When the aqueous-phase reaction of HF2⁻ with Si(SiH3)2(OH)-SiH3 (Si cluster model) that breaks the Si-Si bond (4 further explicit waters, etchant at 1 mol/L, associative path) is calculated with ωB97M-V/SMD//B3LYP-D4 (remark: this method missed its lab check), the Gibbs energy of the reactant complex relative to the separated reactants (25 °C) is 21.3 kJ/mol, the Gibbs energy of the first transition state relative to the separated reactants (Si-F forms and 2 H transfers, 25 °C) is 54.7 kJ/mol, the Gibbs energy of the first intermediate relative to the separated reactants (adduct, 25 °C) is 39.8 kJ/mol, the Gibbs energy of the second intermediate relative to the separated reactants (with the bond broken and a new group on the center, 25 °C) is 66.4 kJ/mol, the Gibbs energy of the third transition state relative to the separated reactants (2 H transfers, 25 °C) is 72.6 kJ/mol and the Gibbs energy of the product complex relative to the separated reactants (25 °C) is -92.4 kJ/mol.
When gaseous Ru(OMe)⁺ (quintet, cation of: methoxoruthenium) is calculated with B2GP-PLYP-D3(BJ)//ωB97X-D3(BJ), the electronic energy of the triplet relative to the quintet is 0.37 eV.
We ran B2GP-PLYP-D3(BJ)//ωB97X-D3(BJ) on the gas-phase dissociative ionization e⁻ + 1,2,4,5-C6H2F4 → C6HF4 (SMILES Fc1[c]c(F)c(F)cc1F) + H⁺ + 2 e⁻ (parent molecule: 1,2,4,5-tetrafluorobenzene) (remark: this method's mean absolute error is over its lab check's limit) and found that its thermochemical threshold energy at 0 K is 18.61 eV.
When the second intermediate in the aqueous cleavage of the In-O bond of In(OH)2(H2O)-OZn(OH)(H2O)2 (a cluster model of an oxide of In, Ga, Zn or Sn, such as IGZO or ITO) by HF2⁻ (3 further explicit waters, etchant at 1 mol/L, a path on which the metal first binds the new group; at this point: with the bond whole and a new group other than water on the metal) is calculated with ωB97M-V/SMD//B3LYP-D4, the In-O Wiberg bond order (bond to the leaving group) is 0.37, the intrinsic atomic orbital charge on the central In is 1.58 e and the intrinsic atomic orbital charge on the leaving O is -0.99 e.
When an isolated pair of neutral B and Sc atoms (lowest electronic state found, head-on collision, by centre-of-mass energy) is calculated with scalar-relativistic ωB97M-V (remark: not checked against measurements), the distance of closest approach (at 1 eV) is 1.526 Å, the distance of closest approach (at 3 eV) is 1.372 Å, the distance of closest approach (at 10 eV) is 1.134 Å, the distance of closest approach (at 30 eV) is 0.926 Å, the distance of closest approach (at 100 eV) is 0.707 Å and the distance of closest approach (at 300 eV) is 0.4943 Å.
When the reaction Ru(PhEt)(chd)* + O* → Ru(PhEt)* + cyclo[CH(O)CH2CH2CHCHCH]* on Ru(10-15) (PhEt: ethylbenzene, chd: 1,3-cyclohexadiene) is calculated with harmonic transition-state theory on rev-vdW-DF2 (remark: this method missed its lab check on barriers; a bond is so stretched that an adsorbate may be little more than its pieces; the barrier may be far too high, as the path may not begin at the reactant's lowest pose; the path may not begin at the reactant's pose; DFT didn't follow the whole path), the log10 of the forward rate constant in s⁻¹ (200 °C, per site at unit coverages) is -22.1, the log10 of the forward rate constant in s⁻¹ (300 °C, per site at unit coverages) is -16.0 and the log10 of the forward rate constant in s⁻¹ (400 °C, per site at unit coverages) is -11.7.
We ran ωB97M-V/SMD//B3LYP-D4 with no outer waters on the aqueous conversion of [In(HO2)(OH)(H2O)4]⁺ (octahedral, singlet, ligand bound by 1 O, protonated at O) to [In(H2O2)(OH)2(H2O)3]⁺ (octahedral, singlet, ligand bound by 1 OH, protonated at O and coordinated O) (balanced by liquid water; ligand, in any protonation state: peroxide) (remark: not checked against measurements) and found that its standard Gibbs energy change at 25 °C is 9.8 kJ/mol.
We ran RPBE on r2SCAN+rVV10 geometries on one Ti atom on free-standing pristine monolayer 1T-TiS2 (remark: not checked against measurements) and found that its barrier to pass through the sheet from where it lands is 1.74 eV.
We ran HSE06 hybrid DFT on the Σ43 (335)[1-10] symmetric tilt grain boundary in diamond-cubic Ge (remark: not checked against measurements; may depend on the cell's size) and found that its work of separation is 1.97 J/m².
When NH3 adsorbed on Mo(110) already carrying 6.2 Br adatoms per square nanometre (1.12 nm² cell) is calculated with rev-vdW-DF2 (remark: this method missed its lab check on clean surfaces), the adsorption energy (negative if bound) is -1.12 eV and the change in adsorption energy from the clean surface (positive if weaker) is 0.00 eV.
We ran DD-RSH-CAM on C on the O site (C_O) in argutite (germanium dioxide) (remark: the host's gap may be too wide) and found that its transition level above valence band (0/-1) is 3.17 eV and its transition level below conduction band (0/-1) is 2.07 eV.
We ran transition-state theory on ωB97M-V//r2SCAN+rVV10 on tricarbonyl(trimethylenemethane)ruthenium adsorbed on a full inhibitor layer of trimethoxy(propyl)silane (bound by Si(nPr)(OMe)3 + H* → SiC5H13O2* + CH4O; 2.5 per nm²), less one molecule per cell, on amorphous HfO2 with 6.7 OH per nm² (1.19 nm² cell) (remark: not checked against measurements; one patch of a glass that a learned potential made; with estimated vibrations) and found that its Arrhenius activation energy of molecular desorption (250 °C) is 0.62 eV, its log10 of the rate constant of molecular desorption in s⁻¹ (150 °C) is 10.2, its log10 of the rate constant of molecular desorption in s⁻¹ (250 °C) is 11.6 and its log10 of the rate constant of molecular desorption in s⁻¹ (350 °C) is 12.5.
We ran PBEsol ΔSCF on r2SCAN+rVV10 geometries on a surface Rh atom (bonded to 9 Rh, and to Ga of the adsorbate; level with the adsorbate-free surface's top heavy atom; one of 2 alike) beside reacted GaMe3 (split into CH3Ga (on Rh) and 2 × CH3 (on Rh)) on adsorbate-free Rh(111) (coverage 1.01 per nm²) (remark: its lab check passed, but had no case like this; other products may be lower) and found that its core-level Rh 3d5/2 binding energy (from the Fermi level, calibrated to one measured line) is 306.78 eV and its core-level Rh 3d5/2 binding-energy shift (relative to the substrate's own line) is -0.43 eV.
We ran optB88-vdW//rev-vdW-DF2 on the reaction Co(tmeda)* → Co(CH3N(CH3)CH2CHN(CH3)CH3)* + H* on Al/Co-terminated CoAl(110) (tmeda: tetramethylethylenediamine) (remark: the same calculation in rev-vdW-DF2 missed its lab check; the barrier may be too low, as DFT didn't follow the whole path) and found that its activation barrier from the adsorbed reactant is 1.09 eV.
We ran ωB97M-V/C-PCM//B3LYP-D4 with no outer waters on the aqueous half-reaction [MoO2(OH)2(H2O)] + H⁺ + e⁻ ⇌ [MoO(OH)3(H2O)] (remark: the same calculation in ωB97M-V/SMD missed its lab check) and found that its standard reduction potential vs SHE is 0.17 V.
When atomic N adsorbed on amorphous SiO2 with 4.1 Si-CH3 per nm² (coverage 0.69 per nm², reacted: CH3N (with CH3 from the surface, on Si)) is calculated with r2SCAN+rVV10 (remark: not checked against measurements; one small patch, and a learned potential made the glass; other products may be lower), the reactive adsorption energy from the gas (negative if exothermic) is -3.63 eV.
We ran ωB97X-D3(BJ) on gaseous BCl2(NH2)⁺ (doublet, cation of: aminodichloroborane) and found that its Hirshfeld charge on the B atom is 0.26 e, its Hirshfeld charge on each Cl atom is 0.11 e, its Hirshfeld charge on the amido ligand is 0.53 e, its Hirshfeld spin population on the B atom is 0.02, its Hirshfeld spin population on each Cl atom is 0.07 and its Hirshfeld spin population on the amido ligand is 0.83.
We ran r2SCAN+rVV10 on single Y atom on freestanding 1H-MoS2 monolayer with two adjacent S column vacancies (four S atoms missing) (remark: not checked against measurements; leaving the opening costs more) and found that its barrier to pass through the sheet from where it lands is 3.18 eV.
When a H–H defect pair (H_i–H_i) in cubic magnesium oxide (Fm-3m) (charge 0, C3v symmetry, local vibrational mode: the 4th highest of 4, mainly a rattling of the whole H2 molecule) is calculated with r2SCAN meta-GGA (remark: the structure may be metastable in r2SCAN; the structure changed as it relaxed), the share of the mode's kinetic energy (on the other of the defect's two H) is 0.50, the share of the mode's kinetic energy (on one of the defect's two H) is 0.24, the share of the mode's kinetic energy (on a nearby O) is 0.19 and the angle of the motion from a ⟨111⟩ direction (for the other of the defect's two H) is 1 degrees.
We ran BEEF-vdW on rescaled rev-vdW-DF2 geometries on interstitial F in the subsurface of Si-terminated tetragonal WSi2(112) (1.2 F atoms/nm², most stable site 2.15 to 4.3 Å deep) (remark: the same calculation in rev-vdW-DF2 missed its lab check on pure metals; metastable, as a structure with a displaced host atom lies lower) and found that its absorption energy (F taken from gaseous HF minus ½ H2, negative if exothermic) is 4.71 eV and its energy relative to F on the surface is 6.53 eV.
When Al(tBu)3 adsorbed on hydroxylated α-Al2O3(0001), with 15.3 bridging OH per nm² (coverage 0.73 per nm², intact) is calculated with r2SCAN+rVV10 (remark: not checked against measurements; a bond of the surface opens), the adsorption energy (negative if bound) is -0.94 eV.
We ran a collision-limit estimate on ωB97M(2)//PBE0-D3(BJ) on the gas-phase reaction SnCl2(NMe2)2 → SnCl(NMe2)2 + Cl (remark: not checked against measurements) and found that its log10 of an upper bound on the high-pressure rate constant in s⁻¹ (200 °C) is -22.4, its log10 of an upper bound on the high-pressure rate constant in s⁻¹ (300 °C) is -15.4 and its log10 of an upper bound on the high-pressure rate constant in s⁻¹ (400 °C) is -10.4.
When H abstraction from adsorbed SiH2OC(CH3)(CHC(CH3)(O)), giving SiHOC(CH3)(CHC(CH3)(O))* + H*, on Ni/Si-terminated NiSi(111) is calculated with rev-vdW-DF2 (remark: this method missed its lab check; the barrier may be too low, as DFT didn't follow the whole path), the activation barrier from the adsorbed reactant is 0.48 eV.
We ran r2SCAN+rVV10 on a freestanding Hf0.5Zr0.5O2 membrane with (010) faces and 4 cation layers, derived from the centrosymmetric Pbcn polymorph (indexed on a 4.9 × 5.7 × 5.2 Å cell, Hf and Zr in alternate planes, bare) (remark: not checked against measurements) and found that its surface energy (mean of both faces) is 1.6 J/m², its energy relative to the bulk monoclinic (P21/c) phase is 771.3 meV per cation, its energy of the crystal that it was cut from relative to the bulk monoclinic (P21/c) phase is 131.9 meV per cation and its magnitude of the difference between its faces' vacuum levels is 0.17 eV.
When the gas-phase reaction AlH2(dmap) → AlH(CH3N(CH2)CH2CH(CH3)O) + H2 (dmap: 1-dimethylamino-2-propoxide) is calculated with rev-vdW-DF2//PBE0-D3(BJ) (remark: the same calculation in ωB97M-V missed its lab check), the reaction enthalpy at 298 K is 104.7 kJ/mol.
When AlMe2Cl adsorbed on bare TiC(100) (coverage 0.82 per nm², intact) is calculated with vdW-DF2 (remark: the same calculation in r2SCAN+rVV10 missed its lab check), the adsorption energy (against half a free [AlMe2Cl]2 molecule) is -0.81 eV.
When the gas-phase dissociative electron attachment e⁻ + SiMeF3 → SiF3 + CH3⁻ is calculated with PBE0-D3(BJ)//ωB97X-D3(BJ) (remark: not checked against measurements), the thermochemical threshold energy at 0 K is 4.30 eV.
We ran harmonic transition-state theory on optB88-vdW//rev-vdW-DF2 on the decomposition of surface-bound CH3CH2CH2 to surface-bound CH3CHCH2 and hydrogen adatom on W(110) (remark: the same calculation in rev-vdW-DF2 missed its lab check on barriers) and found that its log10 of the forward rate constant in s⁻¹ (200 °C) is 11.1, its log10 of the forward rate constant in s⁻¹ (300 °C) is 11.4, its log10 of the forward rate constant in s⁻¹ (400 °C) is 11.7 and its log10 of the backward rate constant in s⁻¹ (300 °C, per site at unit coverages) is 5.6.
When the gas-phase dissociation AlH(SiMe3) → Al(SiMe3) + H is calculated with ωB97M-V//ωB97X-D3(BJ) (remark: not checked against measurements), the bond dissociation energy at 0 K is 2.22 eV.
We ran RPBE//rev-vdW-DF2 on the CF2CO* fragmentation step giving CF2* + CO* on an Ir(211) slab (remark: the top lies below the separated reactants or products) and found that its activation barrier from the adsorbed reactant is -0.42 eV and its energy of the transition state relative to the gas-phase reactant is -2.54 eV.
We ran r2SCAN+rVV10 on a free-standing (001) slab of polar orthorhombic (Pca21) ZrO2 with 4 cation layers (polar axis c, in-plane lattice relaxed, with areas as cut, bare, faces named by its polarization as cut) (remark: this method missed its lab check; the film left that phase as it relaxed, and what it became depends on the search) and found that its change from the bulk in the spacing between cation layers 1 and 2 (counted from the polarization's positive face) is -4.0 %, its change from the bulk in the spacing between cation layers 2 and 3 (counted from the polarization's positive face) is 13.5 % and its change from the bulk in the spacing between cation layers 3 and 4 (counted from the polarization's positive face) is -4.0 %.
We ran HSE06 on r2SCAN geometries on an O atom (bonded to 3 Ga; 1.99 Å from the defect) at interstitial H (charge +1; as a hydroxyl; nearest metals Ga at 2.5 Å, Ga at 2.7 Å, Ga at 2.8 Å, Ga at 2.8 Å and Ga at 2.8 Å) in amorphous form of Ga2O3 (remark: such values missed their lab check; a learned potential made the glass) and found that its quadrupole coupling C_Q of ¹⁷O is 4.49 MHz.